Simulation summary

La₃Al₃N₂O₆ (space group Cm, No. 8), +2.4% uniaxial strain along [001], other dimensions held by GGA-PBEsol (remark: doubtful) -> orientationally averaged effective hole mass (harmonic average) 3.952 m_e
Ge₃Bi₂Te₆ (space group R3m, No. 160), +0.5% biaxial strain in the (0001) plane by LDA -> D(E) averaged from about 0.4 eV below to about 0.4 eV above EF 0.251 states/eV per atom, elastic strain energy 0.303 meV atom⁻¹, half-trace of the in-plane stress tensor (compression negative) 0.373 GPa
ordered Hf₀.₇₅Ti₀.₂₅Te₂ (space group P2/m, No. 10), -0.75% biaxial strain in the (001) plane by PBE+D3(BJ) -> calculated bandgap 0.00 eV
MoReS₃Se (space group P3m1, No. 156) by LDA -> D(E) averaged from about 0.2 eV below to about 0.2 eV above EF 0.594 states/eV per atom, near-EF spin polarization 3.77 %, largest atomic spin magnetic moment 0.115 μB